First-principles data

When CaCd$_{3}$O$_{4}$ (Cmmm, No. 65) is calculated with HSE06 hybrid DFT, the calculated E$_{gap}$ is 1.59 eV.
When La$_{5}$Si$_{3}$ (I4/mcm, No. 140) is calculated with r2SCAN meta-GGA, the heat of formation is -0.68 eV per atom.
When PdAuPb$_{4}$ (I422, No. 97) is calculated with r2SCAN meta-GGA, the total magnetic moment per atom is 0.00 Bohr magnetons per atom.
We ran r2SCAN, with independent particles on Sc$_{3}$IrSi$_{3}$ (Pnma, No. 62) and found that its extinction coefficient k of the film at 248 nm is 2.18 and its real part of the film's complex refractive index at 248 nm is 2.37.
When Mg$_{2}$Sn$_{2}$As$_{3}$P (C2, No. 5) is calculated with r2SCAN meta-GGA, the lattice thermal conductivity along the most conductive direction at 300 K (BTE, r2SCAN) is 14.06 W/m·K.
When Cs2MnS2 (Ibam) is calculated with HSE06 hybrid DFT, the calculated E$_{g}$ (direct) is 3.61 eV.
We ran PBE0 on CaSc2O4 (Cmcm) (remark: without LO-TO splitting) and found that its highest optical phonon frequency at Γ is 687 cm-1.
We ran r2SCAN meta-GGA on WFe22B6 (F-43m) and found that its total magnetic moment per atom is 1.80 Bohr magnetons per atom.
When BaCu4As2 (R-3m) is calculated with G0W0 from r2SCAN, the τ$_{e}$ at 2 eV (G₀W₀) is 8.4 fs, the inelastic mean free path (IMFP) of 2 eV electrons from G₀W₀ is 4.3 nm, the inelastic mean free path (IMFP) of 5 eV electrons from G₀W₀ is 1.6 nm, the G0W0 quasiparticle lifetime of holes 2 eV below the Fermi level is 9.5 fs and the hole IMFP at 2 eV (G0W0) is 1.87 nm.
When Cu$_{2}$MgSnS$_{4}$ (copper magnesium tin sulfide) (P$\bar{4}$2m, No. 111) is calculated with r2SCAN's bands fitted to HSE06's (with spin-orbit coupling), the input bandgap (HSE06+SOC) is 1.16 eV.
We ran linear response in PBEsol on Sc$_{4}$Se$_{3}$S (Cmmm, No. 65) and found that its λ$_{e}$-ph is 0.47.
We ran r2SCAN meta-GGA on Sr8Cu3In4N5 (Immm) and found that its density is 5.26 g/cm³, its E$_{hull}$ (compound itself excluded from the hull) is -8 meV/atom, its energy of cohesion is 3.61 eV per atom and its density of states at the Fermi level is 0.15 per eV per atom. As measured, it has a density of 5.26 g/cm³ (orthorhombic, single crystal, calculated from X-ray cell).
We ran r2SCAN meta-GGA on Li2ZrP2 (P-3m1) and found that its density is 3.25 g/cm³, its E$_{hull}$ (compound itself excluded from the hull) is -22 meV/atom, its energy of cohesion is 4.22 eV per atom and its density of states at the Fermi level is 0.03 per eV per atom.
When BaZnGeSe$_{4}$ (Ama2, No. 40) is calculated with HSE06 hybrid DFT, the highest principal lattice thermal conductivity at 300 K from the Peierls–Boltzmann equation with the HSE06 hybrid functional is 2.51 W/m·K.
We ran DD-r2SCANH with spin-orbit coupling on Ga2Se5 (C2/m) and found that its calculated E$_{gap}$ is 1.83 eV.
We ran r2SCAN+rVV10 on Bi$_{2}$GeO$_{5}$ (Cmc2$_{1}$, No. 36) and found that its density is 8.26 g/cm³, its E$_{hull}$ (compound itself excluded from the hull) is -1 meV/atom and its energy of cohesion is 4.52 eV per atom.
When TmCoSi$_{2}$ (Cmcm, No. 63) is calculated with r2SCAN, from the optical spectrum, the Drude plasma energy ħω_p is 4.87 eV.
When Y2MoO6 (C2/c) is calculated with HSE06 hybrid DFT, the highest principal lattice thermal conductivity at 300 K from the Peierls–Boltzmann equation with the HSE06 hybrid functional is 3.24 W/m·K.
When MgCuZn (Imma, No. 74) is calculated with r2SCAN meta-GGA, the total magnetic moment per atom is 0.00 Bohr magnetons per atom.
When Na$_{2}$Ti$_{6}$O$_{13}$ (sodium hexatitanate) (C2/m, No. 12) is calculated with Boltzmann equation in the hybrid HSE06, the coherence fraction κ$_{C}$/κ$_{L}$ at 300 K (HSE06, BTE) is 40.00 %, the ratio of maximum to minimum directional lattice thermal conductivity at 300 K from the Boltzmann transport equation with HSE06 is 2.03, the phonon thermal conductivity κ$_{ph}$ at 300 K in the direction of poorest heat conduction, calculated with HSE06 is 1.30 W/m·K, the HSE06 mean relative line width of the phonon modes at 300 K from the Peierls-Boltzmann equation is 6.90 % and the direction-averaged lattice thermal conductivity κ$_{lat}$ at 300 K from the HSE06 phonon BTE is 2.16 W/m·K.
When Al$_{2}$Te$_{2}$Se (Cc, No. 9) (temperature: 300) is calculated with r2SCAN+rVV10, the κ$_{ph}$ ∥ c (300 K, BTE, r2SCAN) is 4.99 W/m·K.
When BaAgScTe3 (Cmcm) is calculated with HSE06 hybrid DFT, the calculated E$_{g}$ (direct) is 1.40 eV.
When CoAl$_{6}$ (Cmcm, No. 63) is calculated with r2SCAN meta-GGA, the heat of formation is -0.16 eV per atom.
When LiMgAlF6 (P321) is calculated with r2SCAN+rVV10, the heat of formation is -3.76 eV per atom.